Calculated properties

compound, system, functional, remark, net per-cycle Pt growth at 200 °C [atoms/nm²], net per-cycle Pt growth at 300 °C [atoms/nm²], net per-cycle Pt growth at 400 °C [atoms/nm²]
"thermally activated ALD of Pt on platinum (111) with a Pt(CH3)2(η⁴-1,5-cod) half-cycle followed by the O3 half-cycle", "doses: 10 Pa for 2 s then 100 Pa for 10 s, with 5 s purges, cod: 1,5-cyclooctadiene", a mean-field microkinetic model on optB88-vdW//rev-vdW-DF2 (worse than guessing on published processes), "this model missed its lab check; depends on steps whose barriers are unknown; the precursor already loosens a ligand as it lands; the model has no sink for the precursor's carbon, so any that stays limits growth; saturation is unsure, as dense layers rebuild the surface; self-limited growth", 1.0, 2.8, 2.7